First-principles data

Calculations on Mg3Ir2In3 [P-62m, no. 189] with r²SCAN yield an occupation n_5d per Ir atom of 8.5, a normalized first moment of the occupied Ir 5d projected density of states about EF of -2.27 eV, an occupation n_5s per In atom of 1.3, a normalized first moment of the occupied In 5s projected density of states about EF of -5.69 eV, an occupation n_5p per In atom of 2.4 and a normalized first moment of the occupied In 5p projected density of states about EF of -3.48 eV. Calculations on BiBS3O12 [C2/c, no. 15] with r2SCAN shifted to the HSE06 gap yield an E_onset (direct absorption, α = 1/μm) of 6.18 eV, a computed absorption onset energy minus bandgap of 0.01 eV, an E_onset (direct absorption, α = 10/μm) of 6.31 eV, a direct-transition absorption coefficient α(589 nm) of 0.00 per μm and a maximum theoretical PV efficiency for a 0.5-micrometer-thick absorber (direct absorption only) of 0.0 %. Calculations on RbTl2PbBr5 [Immm, no. 71] with r2SCAN+rVV10 yield a ΔEf of -1.13 eV atom⁻¹. Calculations on TiCu5 [F-43m, no. 216] with r²SCAN yield an elastic constant C11 of 234 GPa, an elastic constant C12 of 120 GPa and an elastic constant C44 of 76.6 GPa. Calculations on Rh4SnSi3 [Pm, no. 6] with r²SCAN yield a nearest-neighbour Rh–Si distance of 2.38 Å and a nearest-neighbour Rh–Sn distance of 2.60 Å. With r²SCAN, we obtain for YPtCuSi2 [I-4m2, no. 119] an absorptive part of the interband relative permittivity at 3 eV of 13 and an absorptive part of the interband relative permittivity at 5 eV of 8.3. Calculations on Ca2Au3Sn2 [R-3m, no. 166] with r²SCAN yield a σ_abs/V for a small spherical nanoparticle in water at λ = 400–700 nm of 19 μm²/μm³ and a σ_abs/V for a small spherical nanoparticle in water at λ = 700–1350 nm of 5.2 μm²/μm³. With r²SCAN, we obtain for CaNi4Cu [P-6m2] (remark: metallic, and in good metals electrons carry most of the heat) a K/G of 1.99, a vl of 5.69 km/s, a transverse sound velocity of 3.12 km/s, an average sound speed v_avg of 3.48 km/s, a Debye temperature of 434 K and a minimum phonon thermal conductivity of 1.2 W/(m·K).